Simulation summary

We ran r2SCAN meta-GGA on HfTa3C3Si (space group R3m) and found that its lattice constant a is 3.159 Å, its c lattice constant is 35.79 Å, its mass per unit volume is 12.65 g cm⁻³ and its mean nearest-neighbour (NN) spacing is 2.274 Å.

When Br4 Cu1 In1 (space group C2/m, monoclinic) (-1.2% biaxial strain in the (100) plane) is calculated with r²SCAN+D3(BJ), the lattice constant a is 12.75 Å, the unit-cell edge length b is 3.833 Å, the c lattice constant is 6.557 Å, the mass per unit volume is 5.240 g cm⁻³, the mean nearest-neighbour (NN) spacing is 2.646 Å and the shortest Cu–X distance (X in the first shell) is 2.651 Å.

When Ge4SiC (space group P3m1) (at 15 GPa) is calculated with r2SCAN meta-GGA, the lattice constant a is 3.534 Å, the c lattice constant is 9.000 Å, the mass per unit volume is 5.640 g cm⁻³, the mean nearest-neighbour (NN) spacing is 2.137 Å, the shortest Si–X distance (X in the first shell) is 2.092 Å and the first-shell Si bond distance (max.) is 2.285 Å.

We ran DFT (PBEsol) on Co6 Rh1 Ru3 (space group P3m1, trigonal) (remark: doubtful) and found that its lattice constant a is 2.592 Å, its c lattice constant is 20.14 Å, its mass per unit volume is 10.76 g cm⁻³, its mean nearest-neighbour (NN) spacing is 2.475 Å, its shortest Rh–X distance (X in the first shell) is 2.568 Å and its first-shell Rh bond distance (max.) is 2.658 Å.

When Co1 Ge2 V1 (space group P4/nmm, tetragonal) (+1% biaxial strain in the (001) plane) is calculated with r2SCAN meta-GGA, the lattice constant a is 3.667 Å, the c lattice constant is 8.099 Å, the mass per unit volume is 7.782 g cm⁻³, the mean nearest-neighbour (NN) spacing is 2.480 Å, the shortest Co–X distance (X in the first shell) is 2.326 Å and the first-shell Co bond distance (max.) is 2.783 Å.

We ran r2SCAN meta-GGA on Ir1 Ti8 (space group I4/mmm, tetragonal) (at 4 GPa) and found that its lattice constant a is 9.752 Å, its c lattice constant is 3.030 Å, its mass per unit volume is 6.628 g cm⁻³, its mean nearest-neighbour (NN) spacing is 2.705 Å, its shortest Ti–X distance (X in the first shell) is 2.683 Å and its first-shell Ti bond distance (max.) is 3.310 Å.

We ran r2SCAN meta-GGA on Mo4Al (space group I4/m) and found that its lattice constant a is 6.981 Å, its c lattice constant is 3.165 Å, its mass per unit volume is 8.847 g cm⁻³ and its mean nearest-neighbour (NN) spacing is 2.663 Å.

In the lab, TiN (Fm-3m) shows a = 4.24 Å (fcc, bulk) and a density of 5.43 g/cm³ (theoretical density). When rock-salt TiN (space group Fm-3m, cubic) is calculated with DFT (PBEsol), the lattice constant a is 4.206 Å, the mass per unit volume is 5.522 g cm⁻³ and the mean nearest-neighbour (NN) spacing is 2.103 Å.

When FeNi2Se4 (space group C2/m) (spins up-up-down) is calculated with DFT (PBEsol), the lattice constant a is 11.55 Å, the unit-cell edge length b is 3.569 Å, the c lattice constant is 6.071 Å, the mass per unit volume is 7.427 g cm⁻³ and the mean nearest-neighbour (NN) spacing is 2.367 Å.

When CoPt4 (space group I4/mmm) (-1.6% biaxial strain in the (001) plane) is calculated with DFT (PBEsol), the lattice constant a is 2.677 Å, the c lattice constant is 19.54 Å, the mass per unit volume is 19.90 g cm⁻³, the mean nearest-neighbour (NN) spacing is 2.630 Å, the shortest Co–X distance (X in the first shell) is 2.599 Å and the first-shell Co bond distance (max.) is 2.677 Å.

We ran r2SCAN meta-GGA on Pt1 Rh1 W6 (space group P4/mmm, tetragonal) and found that its lattice constant a is 3.962 Å, its c lattice constant is 7.922 Å, its mass per unit volume is 18.71 g cm⁻³, its mean nearest-neighbour (NN) spacing is 2.794 Å, its shortest W–X distance (X in the first shell) is 2.792 Å and its first-shell W bond distance (max.) is 2.811 Å.

We ran r2SCAN meta-GGA on Cu4 S3 (space group I41/amd, tetragonal) and found that its lattice constant a is 6.765 Å, its c lattice constant is 11.68 Å, its mass per unit volume is 4.355 g cm⁻³ and its mean nearest-neighbour (NN) spacing is 2.179 Å.